DFT results

Formula & Space group & System & Functional & Formation enthalpy [eV] \\
\hline
intermetallic La₃Pd & #63 & neutral lanthanum self-interstitial, in the palladium-rich limit, using a cell of 24 atoms & r2SCAN & 1.92 \\